Calculated properties

## barium titanium tantalum oxide Ba₂TiTaO₆ in Fm3̄m, #225, W atom occupying a Ta lattice site, 1/4 substitution
r2SCAN results
density of states within about 0.4 eV of the Fermi level: 0.246 states/eV per atom

## (100)-oriented intermetallic MgZn₂Al₂ surface in I4/mmm, #139, 5.8 Å slab
r2SCAN results
theoretical band gap: 0.00 eV

## tantalum molybdenum nitride Ta₂MoN₃ in P6̄m2, #187, (112̄0) surface plane, 8.7 Å slab
SCAN+rVV10 results
work function: 4.66 eV

## Ca2GaAl in Cmcm, In substituting for Ga, 1 in 8
r2SCAN results
density of states within about 0.4 eV of the Fermi level: 0.559 states/eV per atom